Calculated properties

With OFR2, we obtain for Lu substituting for Zr in 1T-ZrTe2 (P-3m1) (1 in 9) (remark: doubtful: it includes the strain energy of another functional's geometry) a substitutional energy of -0.39 eV.
Calculations on a neutral molybdenum monovacancy (site 3 of 3) in Nb₆Mo₅Mn (Immm) (24-atom supercell) with HSE06 hybrid DFT yield a density of states within about 0.4 eV of the Fermi energy of 0.640 states/eV per atom.
Calculations on the (100) surface of Ca₂Ni₂GaC (Immm) (t_film = 8.0 Å) with DFT (PBEsol) yield a work function of 3.61 eV.
Calculations on Sm substituting for La (site 2 of 4) in LaP2 (Cc) (1 in 8) with DFT (PBEsol) yield a net spin magnetisation per cell of 5.001 Bohr magnetons and a largest local spin magnetic moment μ_spin of 5.371 Bohr magnetons.